With LAK on r2SCAN geometries, we obtain for a Ga atom (bonded to 4 O; 3.95 Å from the defect) at an O vacancy holding two H (charge 0; as two H on metals; the missing O was bonded to 1 In, 1 Ga and 1 Zn; nearest metals Ga at 2.0 Å, Zn at 2.2 Å, In at 2.2 Å, Ga at 3.0 Å and Zn at 3.7 Å) in underdense amorphous InGaZnO₄ of density 4.75 g/cm³ (remark: such values missed their lab check; a learned potential made the glass; the sign means little, as η is near 1) a ⁷¹Ga quadrupolar coupling constant C_Q of 9.0 MHz.